DFT results

stishovite (SiO$_{2}$) in P4$_{2}$/mnm, no. 136, (110) face, d$_{slab}$ = 6.0 Å by PBE+D3(BJ) => EA 4.0 eV [experiment: SiO2 (phase not stated): electron affinity 0.9 eV]